Computed values

Crystal  System  Method  θ_max(Cl–Hf–N) [deg]
gaseous HfCl4(NMe3)  name: tetrachloro(trimethylamine)hafnium  ωB97X-D3(BJ)  180